Calculated properties

tetragonal Gd2MoO5 (I4/m, tetragonal) was studied in DFT (r2SCAN), where its calculated energy band gap equals 0.87 eV.